Computed values

We ran rev-vdW-DF2//r2SCAN+rVV10 on tetrakis(dimethylamido)hafnium adsorbed on a full inhibitor layer of 1,2,4-triazole (bound by triazole + OH* → C2H2N3* + H2O; 3.4 per nm²) on amorphous SiO2 with 4.1×10¹⁴ OH/cm² (slab cell with a surface area of 1.45 nm²) (remark: not checked against measurements; one patch of a glass that a learned potential made; the slab has a lower form) and found that its energy of molecular adsorption, with negative values meaning bound is -0.87 eV. We ran rev-vdW-DF2//r2SCAN+rVV10 on acetylacetone (enol) adsorbed on AlN(0001) with 75% of the surface Al atoms bearing NH2 and 25% bearing NH3 (slab cell with a surface area of 1.00 nm²) (remark: not checked against measurements; the polar slab has an unscreened field) and found that its energy of molecular adsorption, with negative values meaning bound is -0.52 eV. We ran HSE06-D3(BJ)//r2SCAN+rVV10 on (1-ethyl-1,4-cyclohexadiene)(ethylbenzene)ruthenium adsorbed on a full inhibitor layer of acetic acid (bound by AcOH + NH2* → C2H3O2* + NH3; 4.3 per nm²), less one molecule per cell, on a-Si3N4 with 4.3 NH2/nm² and 4.3 NH/nm² (slab cell with a surface area of 1.16 nm²) (remark: not checked against measurements; crowded by its periodic images; one patch of a glass that a learned potential made; the slab has a lower form) and found that its energy of molecular adsorption, with negative values meaning bound is -1.01 eV. We ran rev-vdW-DF2//r2SCAN+rVV10 on dimethylbis(methylcyclopentadienyl)hafnium adsorbed on amorphous HfO2 with 6.7 OH per nm² (1.19 nm² cell) (remark: not checked against measurements; crowded by its periodic images; one patch of a glass that a learned potential made) and found that its energy of molecular adsorption, with negative values meaning bound is -1.16 eV. When bis(cyclopentadienyl)dihydridomolybdenum adsorbed on a full inhibitor layer of bis(dimethylamino)dimethylsilane (bound by SiMe2(NMe2)2 → SiC4H12N* + C2H6N*; 1.1 per nm²), less one molecule per cell, on bare TiN(100) (1.78 nm² cell) is calculated with rev-vdW-DF2//r2SCAN+rVV10 (remark: not checked against measurements), the energy of molecular adsorption, with negative values meaning bound is -1.69 eV. When tris(dimethylamino)silane adsorbed on bare Cu(111) surface (slab cell with a surface area of 0.88 nm²) is calculated with rev-vdW-DF2//r2SCAN+rVV10 (remark: this method missed its lab check on desorption), the energy of molecular adsorption, with negative values meaning bound is -0.75 eV. We ran rev-vdW-DF2//r2SCAN+rVV10 on MoCl5 adsorbed on a full inhibitor layer of butyl(dimethylamino)dimethylsilane (bound by SiMe2(nBu)(NMe2) → SiC8H20N* + ½ H2; 2.0 per nm²) on bare Mo(110) surface (slab cell with a surface area of 1.54 nm²) (remark: not checked against measurements; the adsorbed precursor is ionized, so this holds only at about one per cell) and found that its energy of molecular adsorption, with negative values meaning bound is -2.06 eV. When trimethylaluminium adsorbed on a full inhibitor layer of (dimethylamino)trimethylsilane (bound by SiMe3(NMe2) → SiC5H14N* + ½ H2; 1.9 per nm²) on bare Ru(0001) surface (slab cell with a surface area of 1.57 nm²) is calculated with rev-vdW-DF2//r2SCAN+rVV10 (remark: not checked against measurements; the inhibitors move aside, over an unknown barrier), the energy of molecular adsorption, with negative values meaning bound is -0.61 eV. When MoO2Cl2 adsorbed on a full inhibitor layer of butyltrihydroxysilane (bound by Si(nBu)(OH)3 + OH* → SiC4H11O3* + H2O; 3.6 per nm²) on amorphous Al2O3 with 7.2 OH per nm² (1.11 nm² cell) is calculated with ωB97M-V//r2SCAN+rVV10 (remark: not checked against measurements; includes a rearrangement of the surface; one patch of a glass that a learned potential made; the slab has a lower form), the energy of molecular adsorption, with negative values meaning bound is -0.94 eV. When tricarbonyl(1,3-cyclohexadiene)ruthenium adsorbed on amorphous Ta2O5 with 4.7×10¹⁴ OH/cm² (slab cell with a surface area of 1.27 nm²) is calculated with r2SCAN+rVV10 (remark: not checked against measurements; one patch of a glass that a learned potential made; the slab has a lower form), the energy of molecular adsorption, with negative values meaning bound is -1.11 eV. We ran rev-vdW-DF2//r2SCAN+rVV10 on H2 adsorbed on amorphous TiO2 (4.1 OH/nm²) after the reaction Ru(dmbd)(CO)3 → Ru(dmbd)(CO)2* + CO (slab cell with a surface area of 1.46 nm²) (remark: not checked against measurements; one patch of a glass that a learned potential made) and found that its energy of molecular adsorption, with negative values meaning bound is -0.19 eV. We ran rev-vdW-DF2//r2SCAN+rVV10 on tetrakis(dimethylamido)hafnium adsorbed on a full inhibitor layer of p-toluidine (bound by toluidine → C7H8N* + ½ H2; 2.0 per nm²) on bare W(110) surface (slab cell with a surface area of 1.48 nm²) (remark: not checked against measurements) and found that its energy of molecular adsorption, with negative values meaning bound is -0.83 eV. When pyridine adsorbed on OH-covered wurtzite CoO(0001) (5.7 bridging OH/nm²) as a model for the native oxide on Co (slab cell with a surface area of 1.40 nm²) is calculated with rev-vdW-DF2//r2SCAN+rVV10 (remark: not checked against measurements; includes a rearrangement of the surface; this method nearly closes the oxide's gap), the energy of molecular adsorption, with negative values meaning bound is -1.07 eV. We ran optB88-vdW//r2SCAN+rVV10 on SiH2Cl2 adsorbed on bare Ge(100) in the p(2×2) buckled-dimer reconstruction (slab cell with a surface area of 1.28 nm²) (remark: not checked against measurements) and found that its energy of molecular adsorption, with negative values meaning bound is -0.49 eV. When MoOCl4 adsorbed on NiSi(010) (bare, space group Pnma, shortest axis b) (slab cell with a surface area of 1.13 nm²) is calculated with optB88-vdW//r2SCAN+rVV10 (remark: not checked against measurements; the slab has a lower form), the energy of molecular adsorption, with negative values meaning bound is -3.72 eV. When tricarbonyl(trimethylenemethane)ruthenium adsorbed on a full inhibitor layer of acetylacetone (enol) (bound by Hacac + OH* → C5H7O2* + H2O; 3.0 per nm²) on hydroxylated m-ZrO2(-111) with 4.5 bridging OH/nm² (slab cell with a surface area of 1.33 nm²) is calculated with HSE06-D3(BJ)//r2SCAN+rVV10 (remark: not checked against measurements), the energy of molecular adsorption, with negative values meaning bound is -0.50 eV.